Computed values

Compound  Symmetry  Case  Method  Remark  Result
Ca2Mg5Y intermetallic  I4/mmm  (100) facet, 8.0 Å thick layer  PBEsol  doubtful  electronic DOS in a window of about ±0.2 eV centered on the Fermi energy 0.872 states/eV per atom
YScPt2  Fm-3m  (110) surface, 9.5 Å film  optB88-vdW  -  electronic DOS in a window of about ±0.2 eV centered on the Fermi energy 0.628 states/eV per atom
Hf2Ni2Zn3  C2/m  (001) surface, 11.6 Å film  PBEsol  -  electronic DOS in a window of about ±0.2 eV centered on the Fermi energy 0.603 states/eV per atom
AuSb  Fm-3m  (110) surface, 6.0 Å film  LDA  -  electronic DOS in a window of about ±0.2 eV centered on the Fermi energy 0.542 states/eV per atom
ordered Hf1.5Ti0.5BiP (11-20) surface  P3m1  9.4 Å thick layer  HSE06  -  electronic DOS in a window of about ±0.2 eV centered on the Fermi energy 0.306 states/eV per atom
Zr5Ga3 intermetallic  -  (101) slab, with a thickness of about 7 Å  N12  -  electronic DOS in a window of about ±0.2 eV centered on the Fermi energy 1.305 states/eV per atom
Mg2Au3Cu  Cmmm  (010) surface, 20.2 Å film  r2SCAN  -  electronic DOS in a window of about ±0.2 eV centered on the Fermi energy 0.267 states/eV per atom
MgRh2Al intermetallic  P4/mmm  (110) facet, 4.2 Å thick layer  WC  -  electronic DOS in a window of about ±0.2 eV centered on the Fermi energy 0.623 states/eV per atom
Mg6AuGa intermetallic  I4/mmm  (100) facet, 7.4 Å thick layer  r2SCAN+D3(BJ)  -  electronic DOS in a window of about ±0.2 eV centered on the Fermi energy 0.320 states/eV per atom
Co3CuAl4  P4/mmm  (110) surface, 6.0 Å film  LDA  -  electronic DOS in a window of about ±0.2 eV centered on the Fermi energy 0.782 states/eV per atom
ordered Sr0.375Ca0.625 (11-20) surface  R-3m  6.0 Å thick layer  r2SCAN  doubtful  electronic DOS in a window of about ±0.2 eV centered on the Fermi energy 1.684 states/eV per atom
Sc2HfIn3  P4/mmm  (101) surface, 12.2 Å film  r2SCAN+D3(BJ)-ATM  -  electronic DOS in a window of about ±0.2 eV centered on the Fermi energy 0.780 states/eV per atom
Sc4InSnC2 (scandium indium tin carbide)  P-6m2  -  r2SCAN+SOC  -  electronic DOS in a window of about ±0.2 eV centered on the Fermi energy 0.324 states/eV per atom
Ag3ZnIn8 intermetallic  Pm-3m  (111) facet, 3.8 Å thick layer  r2SCAN+D4  doubtful  electronic DOS in a window of about ±0.2 eV centered on the Fermi energy 0.201 states/eV per atom
Y3GaSi3 (yttrium gallium silicide)  Imm2  (010) facet, 10.4 Å thick layer  r2SCAN  -  electronic DOS in a window of about ±0.2 eV centered on the Fermi energy 0.546 states/eV per atom
MgLa2Al intermetallic  P4/mmm  -  HSE06  -  electronic DOS in a window of about ±0.2 eV centered on the Fermi energy 0.713 states/eV per atom; ⟨v_F⟩ 2.999 10⁵ m/s
Zr2NaAsTe2 (11-20) surface  R-3m  5.9 Å thick layer  rMS-RPBEl  -  electronic DOS in a window of about ±0.2 eV centered on the Fermi energy 0.350 states/eV per atom
NbAlC  P4/nmm  (110) surface, 4.4 Å film  HSE06  doubtful  electronic DOS in a window of about ±0.2 eV centered on the Fermi energy 0.384 states/eV per atom
Ba2Pt intermetallic  R-3m  (11-20) facet, 9.0 Å thick layer  PBEsol  -  electronic DOS in a window of about ±0.2 eV centered on the Fermi energy 0.619 states/eV per atom
ScPt3Al2  P63/mmc  (10-10) surface, 3.7 Å film  HSE12s  -  electronic DOS in a window of about ±0.2 eV centered on the Fermi energy 0.488 states/eV per atom
WSi2C3  Imm2  (010) surface, 19.1 Å film  HSE06  -  electronic DOS in a window of about ±0.2 eV centered on the Fermi energy 0.179 states/eV per atom
ScZrCu4Ga2  P-6m2  -  r2SCAN  -  electronic DOS in a window of about ±0.2 eV centered on the Fermi energy 0.385 states/eV per atom
UCuSb2 (uranium copper antimonide)  P4/nmm  (100) facet, 6.4 Å thick layer  r2SCAN  -  electronic DOS in a window of about ±0.2 eV centered on the Fermi energy 0.675 states/eV per atom; spin polarisation of the electronic states near the Fermi level 55.54 %; largest on-site spin moment 2.611 μ_B
UAsS  P4/nmm  (100) surface, 3.8 Å film  HSE06  -  electronic DOS in a window of about ±0.2 eV centered on the Fermi energy 0.223 states/eV per atom; spin polarisation of the electronic states near the Fermi level 32.30 %; largest on-site spin moment 1.808 μ_B